Calculated properties

V$_{6}$SiC$_{3}$ (P2$_{1}$/m), bismuth substituting for silicon, 1 in 4
functional: DFT (LDA)
density of states within about 0.4 eV of the Fermi energy: 0.690 states/eV per atom

Ti3Sn (Pm-3m), Cd substituting for Sn, 1 in 8
functional: rVV10+SOC
energy of substitution: 0.9 eV

Y$_{6}$As$_{3}$TeS$_{2}$ (C2/m), neutral arsenic vacancy defect (site 2 of 2), 36-atom cell
functional: DFT (r2SCAN)
average outward displacement of the defect's nearest neighbors: 0.082 angstrom
maximum host-atom displacement Δr$_{max}$: 0.139 angstrom

YFe2Ga2C (P4/mmm), Zr substituting for Y, 1 in 4
functional: DFT (r2SCAN)
lattice parameter a: 3.821 angstrom
cell length c: 5.446 angstrom
average distance from the dopant site to its 18 nearest neighbors: 3.087 angstrom
volume change per atom: -1.542 %

ordered Mg$_{0.2}$Cd$_{0.8}$S$_{0.4}$Te$_{0.6}$ (R3m), (11$\bar{2}$0) face, 8.8 Å film
functional: hybrid DFT (HSE06)
CBM depth below vacuum: 3.7 eV

Nb$_{12}$Al$_{5}$SiC$_{6}$ (P$\bar{6}$2m)
functional: WC
density of states within about 0.4 eV of the Fermi energy: 0.375 states/eV per atom

MoPt$_{6}$Pd (P4/mmm)
functional: hybrid DFT (HSE06)
density of states within about 0.4 eV of the Fermi energy: 0.685 states/eV per atom

La$_{6}$CN$_{2}$ (P$\bar{1}$), (110) face, 12.4 Å film
functional: DFT (LDA)
remark: doubtful: it includes the strain energy of another functional's geometry
surface formation energy: 0.9 J/m^2